Calculated properties

| Formula | Symmetry | Case | Method | Remark | Result |
|---|---|---|---|---|---|
| ordered Sc$_{0.5}$In$_{0.5}$N | R$\bar{3}$m | +2% equibiaxial strain in (0001), other strain components zero | DFT-PBE | doubtful | strain energy 13.08 meV per atom |
| Li8 O6 Pb1 | R$\bar{3}$ | under uniaxial strain of +1.6% in the [0001] direction | DFT-PBEsol | - | strain energy 0.858 meV per atom; uniaxial stress (tension positive) 2.207 GPa |
| Na2 O3 Se1 | P321 | +0.75% (0001) biaxial strain | PET-OMat-S (machine-learned potential) | - | strain energy 0.553 meV per atom; avg. in-plane stress (+ = tension) 0.756 GPa |
| ordered Ta$_{0.25}$Nb$_{0.75}$S$_{2}$ | P2/m | -0.75% (001) biaxial strain | MACE-MPA-0 (machine-learned potential) | doubtful: it relaxed to a cell whose proportions differ from the given one's by over 8% | strain energy 0.828 meV per atom; avg. in-plane stress (+ = tension) -0.860 GPa |
| O6 Si2 Sn1 | C2 | +1.6% (001) biaxial strain | rigid-ion Morse (force field) | - | strain energy 1.343 meV per atom; avg. in-plane stress (+ = tension) 0.905 GPa |
| Mo1 S1 Se1 | - | 2D form, +1% in-plane biaxial strain | DFT-PBEsol | - | strain energy 2.627 meV per atom; average in-plane stress σ$_{2D}$ (+ tensile, − compressive) 1.526 N/m |
| Co3 Cu3 Fe1 Nb1 | P$\bar{4}$m2 | -3.6% [001] uniaxial strain, lateral dimensions fixed | PET-OMat-S (machine-learned potential) | - | strain energy 11.66 meV per atom; uniaxial stress (tension positive) -8.910 GPa |
| α-MoO3 | Pnma | +2% uniaxial strain along [100] | rev-vdW-DF2 | - | strain energy 0.038 meV per atom; uniaxial stress (tension positive) 0.452 GPa |
| Mo1 Re1 S4 | - | 2D form, +1.2% in-plane biaxial strain | MACE-MPA-0 (machine-learned potential) | - | strain energy 5.397 meV per atom; average in-plane stress σ$_{2D}$ (+ tensile, − compressive) 2.324 N/m |
| Cr1 Mo1 N2 | P$\bar{3}$m1 | under uniaxial strain of +1.5% in the [1$\bar{1}$00] direction | PET-OMat-S (machine-learned potential) | - | strain energy 1.904 meV per atom; uniaxial stress (tension positive) 4.354 GPa |
| Na2 Te4 Zn3 | P$\bar{4}$3m | +1% equibiaxial strain in (111), other strain components zero | MACE-MPA-0 (machine-learned potential) | - | strain energy 1.251 meV per atom; avg. in-plane stress (+ = tension) 0.621 GPa |
| roquesite (CuInS$_{2}$) | - | -3% equibiaxial strain in (100), other strain components zero | PET-OMat-S (machine-learned potential) | - | strain energy 18.36 meV per atom; avg. in-plane stress (+ = tension) -4.835 GPa |